r2SCAN+rVV10 run on SiH(NMe2)3 adsorbed on amorphous Al2O3 with 7.2 OH per nm², coverage 0.90 × 10¹⁴ cm⁻², molecular state (remark: not checked against measurements; one small patch, and a learned potential made the glass; the surface is metastable, as it has a lower form) finished: electronic adsorption energy ΔE_ads, exothermic negative = -1.39 eV
LC-ωPBE-D3(BJ)/SMD//B3LYP-D4 run on reaction of Si(NH2)(OH)2-NHSiH3 (SiN cluster model) with liquid water to break the Si-N bond, associative mechanism, in pure water, 3 extra water molecules treated explicitly (remark: this method missed its lab check; the change with temperature is unreliable; ωB97M-V's Si-N barriers are far below those from measured etch rates) finished: decadic logarithm of the Eyring–Polanyi rate per bond in s⁻¹ at 80 °C in neat water = 4.9, decadic logarithm of the Eyring–Polanyi rate per bond in s⁻¹ at 160 °C in neat water = 4.9